Computed values

When VTa5 (space group P4/mmm) (-1.5% uniaxial strain parallel to [110]) is calculated with r2SCAN, the minimum optical phonon frequency ω_min at the Γ point (imaginary modes negative) is 53.70 1/cm.

We ran HSE06 on AgLiZr (space group P4/nmm) and found that its minimum optical phonon frequency ω_min at the Γ point (imaginary modes negative) is 51.07 1/cm.

We ran PBEsol on Bi2SnIn2 (space group C2/m) and found that its minimum optical phonon frequency ω_min at the Γ point (imaginary modes negative) is 21.32 1/cm.

When CdHg3Te4 (space group Amm2) is calculated with LDA, the minimum optical phonon frequency ω_min at the Γ point (imaginary modes negative) is 19.11 1/cm.

When 3R-niobium disulfide (+1% equibiaxial strain in (0001), other strain components zero) is calculated with GFN1-xTB (tight binding) (remark: doubtful: it relaxed to a cell whose proportions differ from the given one's by over 8%), the minimum optical phonon frequency ω_min at the Γ point (imaginary modes negative) is 148.8 1/cm.

We ran r2SCAN on wurtzite-derived Mg2SbN3 (space group Cmc21) and found that its minimum optical phonon frequency ω_min at the Γ point (imaginary modes negative) is 139.4 1/cm, its directionally averaged lattice thermal conductivity κ_L at 300 K is 39.74 W/(m·K) and its isotropic average of the lattice thermal conductivity tensor at 300 K in the absence of isotopic disorder is 41.24 W/(m·K).

We ran PBEsol on PdNi5 (space group R32) and found that its minimum optical phonon frequency ω_min at the Γ point (imaginary modes negative) is 119.6 1/cm.

When cubic indium phosphide (space group F-43m) (biaxial ε_∥ = +2%, (110) plane) is calculated with HSE06, the minimum optical phonon frequency ω_min at the Γ point (imaginary modes negative) is 284.6 1/cm.

We ran SevenNet-l3i5 (machine-learned potential) on AgBa2AsO6 (space group I4/m) (remark: doubtful: it relaxed to a cell whose proportions differ from the given one's by over 8%) and found that its minimum optical phonon frequency ω_min at the Γ point (imaginary modes negative) is 100.0 1/cm.

We ran r2SCAN on ordered AgGaS1.5Se0.5 (space group C2) and found that its minimum optical phonon frequency ω_min at the Γ point (imaginary modes negative) is 26.22 1/cm.

When ordered Sn0.5Ge0.5O2 (space group I-4m2) (biaxial ε_∥ = +2%, (001) plane) is calculated with r2SCAN, the minimum optical phonon frequency ω_min at the Γ point (imaginary modes negative) is 122.5 1/cm, the directionally averaged lattice thermal conductivity κ_L at 300 K is 8.468 W/(m·K), the lattice thermal conductivity κ_L along c at 300 K is 7.921 W/(m·K) and the isotropic average of the lattice thermal conductivity tensor at 300 K in the absence of isotopic disorder is 8.545 W/(m·K).

We ran PBEsol on η-Ti3N2 and found that its minimum optical phonon frequency ω_min at the Γ point (imaginary modes negative) is 139.7 1/cm, its basal-plane resistivity due to electron-phonon scattering at 300 K is 60.66 μΩ·cm, its ρ_c (phonon-limited, 300 K) is 40.81 μΩ·cm, its electron-phonon coupling constant λ is 0.324 and its mean free path of electrons at 300 K is 4.942 nm.

When Pb2Sn2HgS5 (space group Cm) (+0.75% biaxial strain in the (010) plane) is calculated with HSE06, the minimum optical phonon frequency ω_min at the Γ point (imaginary modes negative) is 24.88 1/cm.

We ran MACE-MPA-0 (machine-learned potential) on SrNiZnGe2 (space group I4mm) and found that its minimum optical phonon frequency ω_min at the Γ point (imaginary modes negative) is 86.76 1/cm.

When HfTeH2 (space group R3m) is calculated with PBEsol+D3(BJ)+SOC, the minimum optical phonon frequency ω_min at the Γ point (imaginary modes negative) is 142.5 1/cm.

When Y6P3TeS2 (space group C2/m) (+1.12% [100]/[010] shear strain) is calculated with PET-OMAD-S (machine-learned potential), the minimum optical phonon frequency ω_min at the Γ point (imaginary modes negative) is 96.94 1/cm.

When tetragonal platinum(II) sulfide (-2.4% equibiaxial strain in (110), other strain components zero) is calculated with PBEsol, the minimum optical phonon frequency ω_min at the Γ point (imaginary modes negative) is 107.1 1/cm.

We ran SevenNet-0 (machine-learned potential) on TiGeN2O (space group Cc) and found that its minimum optical phonon frequency ω_min at the Γ point (imaginary modes negative) is 105.4 1/cm.

When TiLi4S4 (space group I-42m) is calculated with optB88-vdW, the minimum optical phonon frequency ω_min at the Γ point (imaginary modes negative) is 115.3 1/cm.

When BaSeBr (space group Immm) is calculated with SevenNet-0 (machine-learned potential), the minimum optical phonon frequency ω_min at the Γ point (imaginary modes negative) is 37.94 1/cm.

We ran PBEsol on MgAg2SiS4 (space group I-4) and found that its minimum optical phonon frequency ω_min at the Γ point (imaginary modes negative) is 30.84 1/cm, its mean electronic dielectric constant ε_∞ is 6.136, its directionally averaged lattice thermal conductivity κ_L at 300 K is 0.848 W/(m·K), its lattice contribution to the thermal conductivity normal to the c axis at 300 K is 0.875 W/(m·K), its lattice thermal conductivity κ_L along c at 300 K is 0.794 W/(m·K) and its isotropic average of the lattice thermal conductivity tensor at 300 K in the absence of isotopic disorder is 0.850 W/(m·K).

When CaRaBaTeO6 (space group F-43m) is calculated with r2SCAN+D3(BJ), the minimum optical phonon frequency ω_min at the Γ point (imaginary modes negative) is 87.59 1/cm, the mean electronic dielectric constant ε_∞ is 3.715, the n_∞ (orientational average) is 1.927 and the n_e − n_o is 0.000.

When ordered BeTe0.75Se0.25 (space group Amm2) is calculated with AM05, the minimum optical phonon frequency ω_min at the Γ point (imaginary modes negative) is 28.42 1/cm.

We ran PBEsol on ordered Cd0.2Zn0.8S0.4Te0.6 (space group R3m) (biaxial ε_∥ = -0.8%, (10-10) plane) and found that its minimum optical phonon frequency ω_min at the Γ point (imaginary modes negative) is 26.93 1/cm.